{"compound": "Ca2N", "space_group": "R-3m", "system": "(11-20) surface, 8.9 Å film", "method": "r2SCAN", "average nearest-neighbor distance [Å]": 2.287, "geometric slab thickness excluding atomic radii [Å]": 7.116, "shortest interatomic distance [Å]": 2.202}
{"compound": "wurtzite zinc oxide", "space_group": "#186", "system": "(10-10) surface plane, 5.7 Å thick film", "method": "PBE", "average nearest-neighbor distance [Å]": 1.893, "geometric slab thickness excluding atomic radii [Å]": 3.828, "shortest interatomic distance [Å]": 1.871}
{"compound": "cinnabar-type mercury telluride", "system": "(10-10) surface plane, 15.1 Å thick film", "method": "PBE", "average nearest-neighbor distance [Å]": 2.743, "geometric slab thickness excluding atomic radii [Å]": 14.53, "shortest interatomic distance [Å]": 2.699}
{"compound": "ordered MoTe1.5S0.5", "space_group": "#8", "system": "two-dimensional crystal, 1-layer", "method": "rev-vdW-DF2", "average nearest-neighbor distance [Å]": 2.569, "separation of the outermost nuclei along the surface normal [Å]": 3.769, "cell length a [Å]": 3.435, "b lattice parameter [Å]": 5.930}
{"compound": "iron(II) sulfide", "space_group": "#62", "system": "(001) surface plane, 8.4 Å thick film", "method": "PBE", "remark": "doubtful", "average nearest-neighbor distance [Å]": 2.193, "geometric slab thickness excluding atomic radii [Å]": 7.579, "shortest interatomic distance [Å]": 2.129}
{"compound": "Mo2NbW2", "space_group": "#69", "system": "(010) surface plane, 4.5 Å thick film", "method": "PBEsol", "average nearest-neighbor distance [Å]": 2.587, "geometric slab thickness excluding atomic radii [Å]": 2.340, "shortest interatomic distance [Å]": 2.551}
{"compound": "NiCuIn", "space_group": "P3m1", "system": "(11-20) surface, 6.3 Å film", "method": "LDA", "average nearest-neighbor distance [Å]": 2.498, "geometric slab thickness excluding atomic radii [Å]": 4.956, "shortest interatomic distance [Å]": 2.411}
{"compound": "BaSrZrTiO6", "space_group": "Pm", "method": "PBE", "remark": "doubtful", "average nearest-neighbor distance [Å]": 2.164}
{"compound": "Au2Ga2In", "system": "thin (0001)-oriented layer, thickness ≈ 13 Å, indices referred to the ordered cell, Sn substituted for the outermost Ga", "method": "PBEsol", "average nearest-neighbor distance [Å]": 2.706, "separation of the outermost nuclei along the surface normal [Å]": 11.91, "minimum distance d_min from a substitution site to any atom in the rest of the slab [Å]": 2.742}
{"compound": "CN3Ti4", "space_group": "#123", "system": "(110) surface plane, 8.5 Å thick film", "method": "PBEsol", "average nearest-neighbor distance [Å]": 2.033, "geometric slab thickness excluding atomic radii [Å]": 6.541, "shortest interatomic distance [Å]": 1.931}
{"compound": "hcp technetium", "system": "(10-10) surface plane, 7.1 Å thick film", "method": "PBEsol", "average nearest-neighbor distance [Å]": 2.635, "geometric slab thickness excluding atomic radii [Å]": 5.298, "shortest interatomic distance [Å]": 2.621}
{"compound": "hexagonal rhenium diboride", "system": "(10-10) surface plane, 5.0 Å thick film", "method": "PBE", "average nearest-neighbor distance [Å]": 1.867, "geometric slab thickness excluding atomic radii [Å]": 3.056, "shortest interatomic distance [Å]": 1.703}